Simulation summary

| Crystal | System | Functional | Lowest Wiberg bond order from Ru to the ligand's phosphoryl O | Highest Wiberg bond order from Ru to the ligand's phosphoryl O | Lowest Wiberg bond order from Ru to water | Highest Wiberg bond order from Ru to water |
|---|---|---|---|---|---|---|
| [Ru(H2PO4)2(H2O)4]⁺(aq) | octahedral, doublet, ligand bound by 2 phosphoryl O, protonated at phosphoryl O ×4; ligand, in any protonation state: phosphate | ωB97M-V/SMD//B3LYP-D4 with no outer waters | 0.45 | 0.51 | 0.33 | 0.37 |